Simulation summary

crystal	space group	functional	result
hexagonal Fe₃GaZr₂	P6₃/mmc	DFT-r2SCAN	maximum on-site magnetic moment 2.45 μ_B; magnetic polarization J 0.00 T; absolute value of the spin polarization at E_F 0.00 %; FM stabilisation energy against the most favourable competing order -22 meV per magnetic atom
orthorhombic Gd₃O₇Ru	Cmcm	DFT-r2SCAN	maximum on-site magnetic moment 6.88 μ_B; magnetic polarization J 0.00 T; FM stabilisation energy against the most favourable competing order -8 meV per magnetic atom
tetragonal CsGdS₄	P4/nbm	DFT-r2SCAN	maximum on-site magnetic moment 6.99 μ_B; magnetic polarization J 0.00 T; FM stabilisation energy against the most favourable competing order -4 meV per magnetic atom
monoclinic Ni₂O₉V₄	Cc	r2SCAN+U+rVV10	maximum on-site magnetic moment 1.64 μ_B; FM stabilisation energy against the most favourable competing order -36 meV per magnetic atom